Computed values

## (1 0 0)-oriented Zr<sub>3</sub>Nb<sub>2</sub>N<sub>5</sub> surface (C2/m, #12), 4.6 Å slab
r2SCAN+D3(BJ)-ATM+SOC results
workfunction: 4.33 eV

## WTlOBr4 (C2/m), neutral Br vacancy (site 1 of 2), 28-atom cell
GGA-PBEsol results
mean density of states in a window of roughly ±0.4 eV centred on E<sub>F</sub>: 0.588 states/eV per atom